a rearranged form of amorphous Si3N4 with NH2 and NH, after adsorbing 0.9 HCl per nm², 1.16 nm² cell
functional: r2SCAN+rVV10
remark: a rebuilt layer, which a real surface needn't reach; from a provisional projection; one patch of a glass that a learned potential made
mean ICOHP in the starting surface of the silicon–nitrogen back bonds that remain intact, surface Si subsequently bonded to 1 added Cl: -8.39 eV
mean ICOHP of the intact Si–N back bonds after modification, for surface Si bonded to 1 added Cl: -8.25 eV

polar orthorhombic (Pca21) ZrO₂ with Al on 6.25% of the cation sites and compensating vacancies on 1.56% of the O sites, (001) layer, -1% biaxial strain, one quasi-random Zr₃₀Al₂O₆₃ structure, lowest polarization-inversion path found with no constraint on the path, 32 formula units
functional: r2SCAN+rVV10
V‡ per cation site: 33.26 Å^3
theoretical band gap (at the transition state): 4.08 eV